With vdW-DF-C09, we obtain for tungstic oxide (Pm-3m) (uniaxially strained by -2% along [110]) (remark: doubtful) an electron band mass of 0.22 m₀. Measurements on unstrained WO3 (P21/c) find an electron mass of 0.9 m_e (298 K, approximate value).

Calculations on Ag2ClI (P3m1) with LDA (VWN) yield an electron band mass of 0.18 m₀.

With AM05, we obtain for θ-aluminium oxide (C2/m) (applied [010]–[100] shear of +1.5%) an electron band mass of 0.38 m₀.

With PBEsol, we obtain for strontium zincate (Pnma) (remark: doubtful: this method may have relaxed the cell to another structure than the given one) an electron band mass of 0.30 m₀.

Calculations on ordered Mg0.5Zn0.5Se (Pmn2_1) with PBEsol yield an electron band mass of 0.14 m₀.

Calculations on CSi11 (C2) with r2SCAN (remark: doubtful) yield an electron band mass of 0.31 m₀.

With GLLB-SC, we obtain for InGa3O6 (Cm) (-2% uniaxial strain along [100]) an electron band mass of 0.27 m₀.

Calculations on Sc2InGaO6 (P-3m1) (+1.6% (0001) biaxial strain, out-of-plane dimension fixed) with PBEsol yield an electron band mass of 0.28 m₀.